crystal, space group, case, method, calculated band gap [eV]
alpha-Zn2V2O7, C2/c, at 3 GPa, DFT-HSE06, 3.81